DFT results

Formula	Symmetry	System	Method	Remark	Result
Zr6CoSn2	P-62m	neutral Co-on-Sn antisite, 27-atom cell, from the pure elements	PET-OMat-S (machine-learned potential)	-	ΔEf 1.63 eV
FePt3Ni3	R3m	(11-20) surface, 6.6 Å film	DFT (r2SCAN)	-	work function 4.73 eV
tetragonal NaMgSb (001)	P4/nmm, no. 129	7.6 Å film	HSE06@PBE	-	calculated direct gap Eg,dir 1.831 eV
monoclinic MgBeHg4S6	Cm, no. 8	-	hybrid DFT (HSE06)	-	enthalpy of mixing ΔH_mix from the Cmc21 end members MgHg2S3 and BeHg2S3 8.370 meV/atom
BaZn6Si2	P4/mmm	Hg substituting for Zn (12-fold site), 1 in 24	r2SCAN+D4	doubtful	density of states N(E) averaged over approximately EF ± 0.4 eV 0.251 states/eV per atom
monoclinic Ge4SSe3	Pc, no. 7	neutral Ge vacancy (VGe) (site 2 of 4), 32-atom cell, from the pure elements	DFT (r2SCAN)	doubtful: it includes the strain energy of another functional's geometry	ΔEf 1.11 eV
GdRuSi	P4/nmm	(100) surface, 10.4 Å film	DFT (r2SCAN)	-	density of states N(E) averaged over approximately EF ± 0.2 eV 0.633 states/eV per atom; spin polarization near EF -2.91 %; largest on-site spin moment 6.950 μB
tetragonal Zr2Ni2GeSb (110)	I-42d, no. 122	6.3 Å film	DFT (PBEsol)	-	density of states N(E) averaged over approximately EF ± 0.2 eV 0.438 states/eV per atom
tetragonal GaAl4P4As	I-4, no. 82	substitutional Sb on the P site (SbP), 1 in 16	DFT (r2SCAN)	-	energy of substitution 1.29 eV
orthorhombic TaNbMoAl9	Fmm2, no. 42	substitutional Ge on the Al site (GeAl) (next to 8 Al, 2 Nb and 2 Ta), 1 in 27	hybrid DFT (HSE06)	-	energy of substitution 1.07 eV
trigonal Ni2AgCuIn2 (11-20)	P3m1, no. 156	8.7 Å film	BLYP	doubtful: it includes the strain energy of another functional's geometry	γ_surf 0.13 J/m^2
Ti3Sn	Pm-3m	Pt substituting for Ti, 1 in 24	DFT (r2SCAN)	-	energy of substitution -0.73 eV
KO3I	P21/m	(010) surface, 9.6 Å film	HSE06@PBE	-	E_vac − E_CBM 2.67 eV
orthorhombic AuGa (110)	Pnma, no. 62	4.7 Å film	DFT (r2SCAN)	-	γ_surf 0.82 J/m^2
ScRuGa5	P4/mmm	Ta substituting for Sc, 1 in 4	DFT (PBEsol)	-	energy of substitution 1.90 eV
orthorhombic Hf3Pd4Bi2Sb2	Fmm2, no. 42	substitutional vanadium on the Hf site (site 2 of 2), 1 in 9	DFT (PBEsol)	-	energy of substitution 2.25 eV